Calculated properties

With r²SCAN+D4, we obtain for Br2CHf2 (P-3m1) a net magnetization of 0.00 Bohr magnetons per atom.

With r²SCAN, we obtain for NdLuF6 (P321) (remark: 4f moments left out) a net magnetization of 0.00 Bohr magnetons per atom.

Calculations on As3BCa2Th3 (P63/mcm) with r²SCAN yield a net magnetization of 0.00 Bohr magnetons per atom.

With vdW-DF3-opt2, we obtain for NbS4Te (Cmc21) a net magnetization of 0.00 Bohr magnetons per atom.

With r²SCAN, we obtain for 2H-LiNbS2 a net magnetization of 0.00 Bohr magnetons per atom.

Calculations on antiperovskite HNa3Te with r²SCAN yield a net magnetization of 0.00 Bohr magnetons per atom.

With r²SCAN, we obtain for BiHfIr2ScTe (I-4) a net magnetization of 0.00 Bohr magnetons per atom.

With r²SCAN, we obtain for Ag2SiO3 (P212121) a net magnetization of 0.00 Bohr magnetons per atom.

Calculations on ClHKNa (R3m) with r²SCAN yield a net magnetization of 0.00 Bohr magnetons per atom.

Calculations on the cesium telluride Cs2Te3 (Pnma) with HSE06 yield a net magnetization of 0.00 Bohr magnetons per atom.

With r²SCAN, we obtain for the Ca-Zn compound CaZn2 (P63/mmc) a net magnetization of 0.00 Bohr magnetons per atom.

Calculations on the lutetium iron silicide Lu3Fe2Si3 (Cmcm) with r²SCAN yield a net magnetization of 0.00 Bohr magnetons per atom.